{"formula": "KSnAs", "sg": "P6₃mc, no. 186", "case": "under biaxial strain of -2% in the (10-10) plane", "xc": "DFT (LDA)", "hole mass (harmonic mean over directions) [m_e]": 0.259, "energy relative to the unstrained cell [meV/atom]": 4.735, "mean in-plane stress, positive in tension [GPa]": -1.326}
{"formula": "PtPd₂Cu₉", "sg": "I4/mmm, no. 139", "case": "I4/mmm-ordered, unlike-pair fraction 67%", "xc": "EAM (force field)", "shear modulus (Hill average) [GPa]": 38.85, "Young's modulus (Hill average) [GPa]": 104.5, "highest zone-centre vibration of the computed cell [cm⁻¹]": 270.6, "energy relative to the P4/mmm order [meV/atom]": 7.695, "Poisson's ratio (Hill average)": 0.345, "longitudinal speed of sound in a polycrystal [km/s]": 3.865}
{"formula": "Gd₃Pb₇", "sg": "Cmmm, no. 65", "xc": "DFT-PBEsol", "remark": "without LO-TO splitting", "highest zone-center phonon [cm-1]": 119}
{"formula": "RuRh₂Al₃", "sg": "P4/mmm, no. 123", "xc": "DFT (LDA)", "density of states within about 0.2 eV of the Fermi level [states/eV per atom]": 0.277}
{"formula": "Ge₂Sn₃C₃", "sg": "Pm, no. 6", "case": "uniaxial [100] strain of +0.75%", "xc": "TASK", "density of states within about 0.2 eV of the Fermi level [states/eV per atom]": 0.031}
{"formula": "Na₂MnSnSe₄", "sg": "I-4, no. 82", "xc": "DFT-PBEsol", "volume [Å³/atom]": 28.1}
{"formula": "ZrNbFe2P2", "sg": "Pmn21", "case": "+4.5% shear strain between [001] and [010]", "xc": "MACE-MPA-0 (machine-learned potential)", "energy relative to the unstrained cell [meV/atom]": 11.00, "shear stress [GPa]": 5.848}
{"formula": "Hf₂Ge₂TiO₁₀", "sg": "R3m, no. 160", "xc": "DFT-PBEsol", "volume [Å³/atom]": 9.7}
{"formula": "Sr2AgCuS2F2", "sg": "P-4m2", "xc": "rSCAN", "electron effective mass [m_e]": 0.36}
{"formula": "SnZrV₂Se₈", "sg": "P2/m, no. 10", "case": "under 1 GPa pressure", "xc": "HSE06+D3(BJ)", "largest spin moment on one atom [μB]": 1.421}
{"formula": "K₂ZnGeSe₄", "sg": "P4/nbm, no. 125", "case": "lattice fixed to that of Rb₂ZnGeSe₄", "xc": "B3LYP", "calculated band gap [eV]": 2.71}
{"formula": "Cs₂MnF₄", "sg": "I4/mmm, no. 139", "xc": "OFR2", "magnetic moment [μB/atom]": 0.00}
{"formula": "Cu₄In₂Sn", "sg": "R-3m, no. 166", "case": "under 12 GPa pressure", "xc": "PET-OMAD-S (machine-learned potential)", "volume [Å³/atom]": 15.1}
{"formula": "FeRh₂In", "sg": "P4/mmm, no. 123", "case": "ferromagnetic alignment", "xc": "DFT-PBEsol", "lattice constant a [Å]": 4.305, "lattice constant c [Å]": 3.165, "density [g/cm³]": 10.66, "mean distance to the nearest neighbour [Å]": 2.672}
{"formula": "TiWS₂Se₂", "sg": "P-3m1, no. 164", "case": "under biaxial strain of +0.5% in the (0001) plane", "xc": "rVV10", "density of states within about 0.4 eV of the Fermi level [states/eV per atom]": 0.312, "energy relative to the unstrained cell [meV/atom]": 0.657, "mean in-plane stress, positive in tension [GPa]": 1.005}
{"formula": "Mo₃Al", "sg": "Fm-3m, no. 225", "xc": "HSE03", "density of states within about 0.2 eV of the Fermi level [states/eV per atom]": 0.682, "mean Fermi velocity [10⁵ m/s]": 5.294}